Simulation summary

La2RhIr3Ga4 [P-4m2] / r2SCAN / occupation n_5d per La atom: 1.9 / occupied La 5d band center relative to the Fermi level: -2.97 eV / occupation n_4f per La atom: 0.2 / occupied La 4f band center relative to the Fermi level: -1.99 eV / occupation n_4d per Rh atom: 8.4 / occupied Rh 4d band center relative to the Fermi level: -2.48 eV
Pt3AgZn4 [Pmmm] / r2SCAN / occupation n_5d per Pt atom: 9.3 / occupied Pt 5d band center relative to the Fermi level: -3.48 eV / occupation n_4d per Ag atom: 9.9 / occupied Ag 4d band center relative to the Fermi level: -5.64 eV / occupation n_3d per Zn atom: 10 / occupied Zn 3d band center relative to the Fermi level: -7.62 eV